Computed values

Task: estimate the PBE result for Zn₂Mn₂SeTe₃ (P3m1).
Answer: ρ_calc 6.297 g/cm3, average nearest-neighbor distance 2.819 Å, a-axis length 4.039 Å, cell parameter along the c axis 13.11 Å and mean first-shell distance at the Zn site 2.901 Å

Task: estimate the SevenNet-0 (machine-learned potential) result for SrAg₄PBi (R3m) (remark: without LO-TO splitting).
Answer: ω_max(Γ) 204 cm-1

Q: What does PBEsol give for CdTi₂SnO₆ (R3)?
A: The E_form is -2.35 eV per atom.

Q: What does PBEsol give for Al₄AsSb₃ (I4̄2m) (biaxially strained by -2.4% in the (001) plane)?
A: The electron effective mass m* is 0.32 m₀.